First-principles data

| Formula | Case | Functional | Remark | ¹⁷O quadrupole coupling C_Q (eQV_zz/h) [MHz] |
|---|---|---|---|---|
| InGaZnO4 (amorphous, low density, 4.75 g/cm³) | O atom (bonded to 2 In and 1 Ga; 2.78 Å from the defect) at an O vacancy holding one H (charge -1; as H on metal; the missing O was bonded to 2 Ga and 1 Zn; nearest metals Zn at 1.7 Å, Ga at 1.7 Å, Ga at 2.9 Å, Ga at 3.5 Å and In at 3.8 Å) | HSE06 on r2SCAN geometries | such values missed their lab check; a learned potential made the glass; metals trap two of the electrons, and in HSE06 such forms are almost never as stable as charge +1 | 4.95 |